* initially bare Cu(110), then modified (added N: 16.7 per nm²), recoil ejection of N from the surface, kick along the outward normal to the N atom, which has 4 N-Cu bonds to the surface and lies 0.05 Å below the highest atom, 0.72 nm² cell at 0 K, one trajectory after a recoil of 6.146 eV: r²SCAN molecular dynamics outward z-displacement of N at time 6.02 fs 0.54 angstrom, outward z-displacement of N at time 12.94 fs 1.07 angstrom, outward z-displacement of N at time 20.2 fs 1.51 angstrom, outward z-displacement of N at time 32.44 fs 2.03 angstrom, outward z-displacement of N at time 48.85 fs 2.52 angstrom, outward z-displacement of N at time 71.31 fs 3.02 angstrom